Calculated properties

crystal	symmetry	case	theory	remark	result
InGaZnO$_4$ (indium gallium zinc oxide)	#10	magnesium substitutional on zinc next to fluorine in an interstitial position, alloy in an ordered configuration	HSE06	Mg_Zn–F_i can rearrange into a lower defect	acceptor level (1-/0) above E$_v$ 0.89 eV; acceptor level (1-/0) below E$_c$ 2.09 eV
SrGa2Ge2O8	P21/c	Li on Sr's site	DD-RSH-CAM	-	acceptor level (1-/0) above E$_v$ 2.80 eV; acceptor level (1-/0) below E$_c$ 4.81 eV
perovskite CaSnO$_3$	-	tin antisite on the calcium site	DD-RSH-CAM	further charges may be stable	transition level (0/2+) above E$_v$ 4.10 eV; transition level (0/2+) below E$_c$ 1.39 eV
BaZnSnS$_4$ (barium zinc tin sulfide)	#43	tin vacancy, site multiplicity 16, Wyckoff letter b, coordinates 0.07, 0.38, 0.29	r2SCAN+rVV10 with HSE06 band edges	further charges may be stable	transition level (0/2+) above E$_v$ 1.09 eV; transition level (0/2+) below E$_c$ 2.32 eV; transition level (2-/0) above E$_v$ 2.34 eV; transition level (2-/0) below E$_c$ 1.07 eV; triple acceptor level (3-/2-) above E$_v$ 2.98 eV; triple acceptor level (3-/2-) below E$_c$ 0.44 eV
BaSi2O2N2	Pbcn	C on N's site	HSE06	-	donor level (0/1+) above E$_v$ 0.59 eV; donor level (0/1+) below E$_c$ 3.84 eV; acceptor level (1-/0) above E$_v$ 2.16 eV; acceptor level (1-/0) below E$_c$ 2.28 eV
Sb$_4$(P$_2$Se$_6$)$_3$	#14	hydrogen in an interstitial position	r2SCAN+rVV10 with HSE06 band edges	-	transition level (1-/1+) above E$_v$ 1.26 eV; transition level (1-/1+) below E$_c$ 0.81 eV
Sr$_2$GeO$_4$	#14	chlorine substitutional on oxygen, 4e Wyckoff site, (x, y, z) = (0.14, 0.17, 0.14)	DD-RSH-CAM	-	transition level (1-/1+) above E$_v$ 5.92 eV; transition level (1-/1+) below E$_c$ 1.57 eV
Ca$_2$MgAs$_2$ (calcium magnesium arsenide)	#36	lithium substitutional on calcium, 4a position with (x, y, z) = (0, 0.03, 0)	HSE06	-	acceptor level (1-/0) above E$_v$ 0.04 eV; acceptor level (1-/0) below E$_c$ 1.86 eV
Sr3GeO5	P4/ncc	Sb on Ge's site	DD-RSH-CAM	-	transition level (1-/1+) above E$_v$ 3.86 eV; transition level (1-/1+) below E$_c$ 2.45 eV
ThOSe	#129	selenium self-interstitial	HSE06	further charges may be stable	transition level (0/2+) above E$_v$ 0.35 eV; transition level (0/2+) below E$_c$ 1.26 eV
Ga$_2$TeS$_2$	#109	tellurium antisite on the gallium site	DD-RSH-CAM	further charges may be stable	transition level (3-/1-) above E$_v$ 2.36 eV; transition level (3-/1-) below E$_c$ 1.13 eV
ScSbTe3	Pnma	Sn on Sb's site	HSE06	-	acceptor level (1-/0) above E$_v$ 0.01 eV; acceptor level (1-/0) below E$_c$ 1.14 eV